First-principles data

## alpha-Sr<sub>2</sub>VO<sub>4</sub>
hybrid DFT (HSE06) results
largest atomic spin magnetic moment: 1.033 μ_B

## Mo1 Te8 V2 W1 (No. 156)
r²SCAN+rVV10 results
largest atomic spin magnetic moment: 1.249 μ_B